First-principles data

Compound; Case; Theory; Remark; Lower bound on log10(r_uptake on Ru(0001) / r_uptake on HfO2) at 150 °C; Lower bound on log10(r_uptake on Ru(0001) / r_uptake on HfO2) at 250 °C; Orders of magnitude by which uptake on Ru(0001) is faster than on HfO2 at 150 °C, upper limit; Orders of magnitude by which uptake on Ru(0001) is faster than on HfO2 at 250 °C, upper limit
bare Ru(0001) vs. a-HfO2 (6.7 OH/nm²); "initial uptake of HfCl4 after the inhibitor iodoethane (100 Pa; a full layer wherever it stays), under 10 Pa of precursor"; transition-state theory on optB88-vdW//r2SCAN+rVV10 (no better than guessing on published processes); "r2SCAN+rVV10 missed its lab check on sticking probabilities; first steps on ideal surfaces, not a film's selectivity; one patch of a glass that a learned potential made; the limits are for a further step that takes 1 s or no time; this approach missed its lab check on selectivity; uptake on HfO2 may be too high; uptake on Ru(0001) may be too high"; -12.3; -13.0; -10.7; -9.4